Simulation summary

When Y2GeI2 (R-3m) (temperature: 900, carriers: electrons, doping: 19) is calculated with r2SCAN meta-GGA, the mobility of electrons at 900 K by AMSET along the second-best axis is 24 cm²/(V s), the share of polar phonons in the pure crystal's scattering of electrons at 900 K is 95 %, the rate at which polar phonons scatter electrons in the pure crystal at 900 K is 220.8 per ps, the mobility with 10¹⁹ electrons per cm³ at 900 K by AMSET is 16 cm²/(V s), the conductivity with 10¹⁹ electrons per cm³ at 900 K by AMSET is 46 S/cm and the peak power factor with electrons at 900 K by AMSET along the best axis is 43.7 μW/(cm K²).
We ran r2SCAN meta-GGA on orthorhombic mercury sulfide (HgS) (Pnma) (temperature: 900, carriers: electrons, doping: 19) and found that its mobility of electrons at 900 K by AMSET along the second-best axis is 11 cm²/(V s), its share of polar phonons in the pure crystal's scattering of electrons at 900 K is 95 %, its rate at which polar phonons scatter electrons in the pure crystal at 900 K is 442.4 per ps, its mobility with 10¹⁹ electrons per cm³ at 900 K by AMSET is 8 cm²/(V s), its conductivity with 10¹⁹ electrons per cm³ at 900 K by AMSET is 14 S/cm and its peak power factor with electrons at 900 K by AMSET along the best axis is 24.2 μW/(cm K²).